Calculated properties

Compound; Space group; Functional; Remark; Result
monoclinic Rb4HClBr2; P2/m; r2SCAN+D4; doubtful; hole conductivity effective mass (directional harmonic mean) 4.898 m0
orthorhombic GeHfO4; Cmmm; MS2; -; hole conductivity effective mass (directional harmonic mean) 1.695 m0
Rb2NaInICl3; Pm; r2SCAN; doubtful; hole conductivity effective mass (directional harmonic mean) 2.662 m0
orthorhombic MgAl2Se4; Cccm; TASK; doubtful; hole conductivity effective mass (directional harmonic mean) 0.579 m0
monoclinic La4S2TeSeH4; C2/m; PBEsol; -; "hole conductivity effective mass (directional harmonic mean) 0.686 m0; G_Hill 52.16 GPa; VRH Young's modulus 128.1 GPa; highest zone-center phonon frequency of the computed cell 1080 cm^-1; formation energy referenced to the P-3m1 phases of La2SSeH2 and La2STeH2 10.88 meV per atom; VRH Poisson's ratio 0.228"
monoclinic ordered AgIn0.5Al0.5SSe; C2; r2SCAN; doubtful; hole conductivity effective mass (directional harmonic mean) 0.613 m0
KAgAl2S4; I-42m; HSE06; doubtful; hole conductivity effective mass (directional harmonic mean) 2.076 m0
Zn4S2SeTe; Amm2; PBEsol+D3(BJ); -; "hole conductivity effective mass (directional harmonic mean) 0.284 m0; G_Hill 25.65 GPa; VRH Young's modulus 69.39 GPa; VRH Poisson's ratio 0.353; polycrystalline P-wave velocity 4.668 km s⁻¹"
cubic Sr3BiBr3; Pm-3m; LDA; -; hole conductivity effective mass (directional harmonic mean) 0.270 m0
orthorhombic LaAgTe2; P2_12_12_1; PBEsol; -; "hole conductivity effective mass (directional harmonic mean) 0.364 m0; G_Hill 17.63 GPa; VRH Young's modulus 46.26 GPa; highest zone-center phonon frequency of the computed cell 169.7 cm^-1; VRH Poisson's ratio 0.312; polycrystalline P-wave velocity 3.108 km s⁻¹"
monoclinic In2B2PAs3; Cm; TASK; -; hole conductivity effective mass (directional harmonic mean) 0.212 m0
tetragonal ordered FrNaTe0.25Se0.75; I4mm; r2SCAN; -; "hole conductivity effective mass (directional harmonic mean) 1.077 m0; highest zone-center phonon frequency of the computed cell 199.2 cm^-1; formation energy referenced to the P4/nmm phases of FrNaTe and FrNaSe 8.665 meV per atom"
trigonal ordered Al0.25Ga0.75SeF; P3m1; r2SCAN+D3(BJ); -; "hole conductivity effective mass (directional harmonic mean) 0.469 m0; G_Hill 18.65 GPa; VRH Young's modulus 47.00 GPa; c11 90.22 GPa; c12 28.91 GPa"
orthorhombic ordered Cd0.25Zn0.75S0.5Se0.5; Amm2; PBEsol; -; "hole conductivity effective mass (directional harmonic mean) 0.296 m0; G_Hill 25.85 GPa; VRH Young's modulus 68.66 GPa; VRH Poisson's ratio 0.328; polycrystalline P-wave velocity 4.498 km s⁻¹; shear sound speed (polycrystalline) 2.277 km s⁻¹"
cubic MgPo; F-43m; OFR2; -; hole conductivity effective mass (directional harmonic mean) 0.279 m0
KNaMg2Bi2; P4mm; LDA; doubtful: the gap is so narrow that the bands may be inverted; hole conductivity effective mass (directional harmonic mean) 0.069 m0
CaMg2Al2Se6; P1; BLYP; -; hole conductivity effective mass (directional harmonic mean) 1.655 m0
triclinic ordered Zn0.5Hg1.5WO4; P1; PBEsol; -; "hole conductivity effective mass (directional harmonic mean) 0.662 m0; G_Hill 21.42 GPa; VRH Young's modulus 56.17 GPa; highest zone-center phonon frequency of the computed cell 900.1 cm^-1; formation energy referenced to the C2/c phases of Zn2WO4 and Hg2WO4 -41.74 meV per atom; VRH Poisson's ratio 0.311"
tetragonal AgIn4AlSe8; P-42m; optPBE-vdW; -; hole conductivity effective mass (directional harmonic mean) 1.046 m0
hexagonal MgSnS2; P6_3mc; TASK; -; hole conductivity effective mass (directional harmonic mean) 0.868 m0
orthorhombic ordered In0.2Al0.8P0.6As0.4; Imm2; PBEsol; -; "hole conductivity effective mass (directional harmonic mean) 0.287 m0; G_Hill 40.26 GPa; VRH Young's modulus 102.8 GPa; VRH Poisson's ratio 0.277; HV (empirical estimate) 6.079 GPa"
SrIn2PbCl6; R3; PBEsol; -; "hole conductivity effective mass (directional harmonic mean) 2.948 m0; G_Hill 4.74 GPa; VRH Young's modulus 13.08 GPa; c11 31.43 GPa; c12 22.96 GPa"
monoclinic Ag5InF8; C2/m; r2SCAN; doubtful; hole conductivity effective mass (directional harmonic mean) 5.901 m0
monoclinic Hg3PI3; Pm; PBEsol; -; "hole conductivity effective mass (directional harmonic mean) 0.221 m0; G_Hill 6.26 GPa; VRH Young's modulus 16.75 GPa; VRH Poisson's ratio 0.339; polycrystalline P-wave velocity 1.933 km s⁻¹"